DFT results

At the HISS + transition-state theory with a kT/h prefactor level, V_N near the Al2SiO5/GaN(0001) interface (6.2 Å into the GaN from interface 2, the N face, (000-1), of GaN against Al2SiO5, total charge +2, reaction: H in the N vacancy → the vacancy + H on a nearby anion) (remark: one path at one site in one model; the products have a lower arrangement; not checked against measurements) shows a log10 kr (s⁻¹, ZPE-corrected, T = 125 °C) of 2.1 and a log10 kr (s⁻¹, ZPE-corrected, T = 400 °C) of 6.8.
At the HSE06 + transition-state theory with a kT/h prefactor level, a Si dangling bond (backed by three Si, a centre of the Pb family) near the interface of SiO2 on Si0.75Ge0.25(110) strained to Si (0.7 Å into the Si0.75Ge0.25 from interface 2, total charge 0, reaction: Si-H + H2O → Si-OH + H2) (remark: one path at one site in one model; the bonds that change differ from those named; the products have a lower arrangement; not checked against measurements) shows a log10 kr (s⁻¹, ZPE-corrected, T = 125 °C) of 0.4 and a log10 kr (s⁻¹, ZPE-corrected, T = 400 °C) of 5.7.
At the RPBE + transition-state theory with a kT/h prefactor level, a Si dangling bond (Si₂Ge back-bonds) near the interface of SiO2 with Si0.5Ge0.5(001) strained to the Si lattice (0.8 Å into the Si0.5Ge0.5 from interface 2, total charge 0, reaction: Si• + NH3 → Si-NH2 + H) (remark: one path at one site in one model; the bonds that change differ from those named; the released atom ends up bonded, not free; not checked against measurements) shows a log10 kr (s⁻¹, ZPE-corrected, T = 125 °C) of 4.8 and a log10 kr (s⁻¹, ZPE-corrected, T = 400 °C) of 8.3.